DFT results

Q: What does DFT-LDA give for Co₂IrSi₃ in P4/mmm?
A: The mean density of states in a window of roughly ±0.2 eV centred on E_F is 0.678 states/eV per atom.

Task: estimate the DFT-LDA result for MgZrRuAu in P4mm.
Answer: mean density of states in a window of roughly ±0.2 eV centred on E_F 0.555 states/eV per atom and avg. Fermi velocity v_F 4.138 10⁵ m/s

Q: What does rev-vdW-DF2 give for ZrTiTe6 in Pm?
A: The mean density of states in a window of roughly ±0.2 eV centred on E_F is 0.351 states/eV per atom.

Task: estimate the DFT-LDA result for AlGe₂MgY in P3m1.
Answer: mean density of states in a window of roughly ±0.2 eV centred on E_F 0.169 states/eV per atom

Task: estimate the r²SCAN-L result for CaIr₂Ti₂ in I4/mmm.
Answer: mean density of states in a window of roughly ±0.2 eV centred on E_F 0.837 states/eV per atom

Q: What does GGA-PBEsol give for PbSi4C in Imm2 (-3.6% uniaxial strain along [010])?
A: The mean density of states in a window of roughly ±0.2 eV centred on E_F is 0.281 states/eV per atom, the strain energy is 9.999 meV/atom and the stress along the uniaxial loading direction (positive for tension) is -4.829 GPa.

Task: estimate the GGA-PBEsol result for AlPt₅Sn in P4/mmm.
Answer: mean density of states in a window of roughly ±0.2 eV centred on E_F 0.452 states/eV per atom, Hill shear modulus 78.63 GPa, polycrystalline Young's modulus (Hill) 209.0 GPa, single-crystal elastic constant C11 276.0 GPa, single-crystal elastic constant C12 177.0 GPa and single-crystal elastic constant C13 161.7 GPa

Q: What does optB86b-vdW+SOC give for Hf4WCr in P4/mmm?
A: The mean density of states in a window of roughly ±0.2 eV centred on E_F is 1.629 states/eV per atom, the largest on-site spin moment is 1.508 μB and the maximum on-site orbital magnetic moment (absolute value) is 0.084 μB.

Q: What does DFT-LDA give for γ-AlTi in P4/mmm (shear strain of +2.4% between the [001] and [110] directions)?
A: The mean density of states in a window of roughly ±0.2 eV centred on E_F is 0.896 states/eV per atom, the avg. Fermi velocity v_F is 3.711 10⁵ m/s, the strain energy is 3.453 meV/atom and the tangential stress is 3.019 GPa.

Task: estimate the HSE06 hybrid DFT result for In2Mg in I4/mcm.
Answer: mean density of states in a window of roughly ±0.2 eV centred on E_F 0.392 states/eV per atom

Task: estimate the r2SCAN meta-GGA result for Pd5Al3 in Cmmm (on the lattice of Ni5Al3).
Answer: mean density of states in a window of roughly ±0.2 eV centred on E_F 0.261 states/eV per atom

Q: What does AM05+SOC give for D022 Pd₃V in I4/mmm (biaxial ε_∥ = -1%, (001) plane)?
A: The mean density of states in a window of roughly ±0.2 eV centred on E_F is 0.871 states/eV per atom, the largest on-site spin moment is 0.411 μB and the maximum on-site orbital magnetic moment (absolute value) is 0.006 μB.

Q: What does r2SCAN meta-GGA give for TiPd7 in Fm-3m (+3% biaxial strain in the (001) plane, other dimensions held)?
A: The mean density of states in a window of roughly ±0.2 eV centred on E_F is 1.040 states/eV per atom, the strain energy is 30.20 meV/atom and the average in-plane normal stress (+ tensile, − compressive) is 10.06 GPa.

Q: What does r2SCAN meta-GGA give for SrCu3Zn2 in P6/mmm?
A: The mean density of states in a window of roughly ±0.2 eV centred on E_F is 0.319 states/eV per atom, the direction-averaged Drude plasma frequency is 6.599 eV, the basal-plane Drude plasma energy ħω_p is 5.492 eV, the Drude plasma energy ħω_p along the c axis is 8.385 eV, the bulk resistivity × MFP, directional mean is 10.87 10⁻¹⁶ Ω m² and the (ρλ)_ab is 14.60 10⁻¹⁶ Ω m².

Q: What does HSE06 hybrid DFT give for CoSi₂WZr in I4̄m2 (biaxial ε_∥ = +1.5%, (110) plane)?
A: The mean density of states in a window of roughly ±0.2 eV centred on E_F is 0.307 states/eV per atom, the DOS spin polarization near E_F is -5.44 % and the largest on-site spin moment is 2.080 μB.

Task: estimate the r²SCAN-L result for Ag2AuIn in P4/mmm.
Answer: mean density of states in a window of roughly ±0.2 eV centred on E_F 0.294 states/eV per atom and avg. Fermi velocity v_F 11.92 10⁵ m/s